First-principles data

PBEsol run on (11-20)-oriented InSn surface (P-6m2), thickness t = 14.6 Å finished: average nearest-neighbour interatomic distance = 3.174 Å, film thickness (nucleus to nucleus) = 13.16 Å, shortest interatomic distance = 3.102 Å
r2SCAN run on (11-20)-oriented S2SeZn3 surface (P3m1), thickness t = 3.9 Å finished: average nearest-neighbour interatomic distance = 2.270 Å, film thickness (nucleus to nucleus) = 2.525 Å, shortest interatomic distance = 2.244 Å
HSE06 run on (110)-oriented Pt2Ta surface (I4/mmm), thickness t = 9.5 Å finished: near-Fermi-level density of states (DOS, window half-width ≈ 0.2 eV) = 0.424 states/eV per atom
HSE06 run on Mg3Sc3Pd2Au (P-62m), (10-10) surface, 6.2 Å film finished: calculated E_g = 0.00 eV